Calculated properties

- SnGeSiO6 (space group P312): GW (G0W0@PBEsol) theoretical E_g (direct) 4.603 eV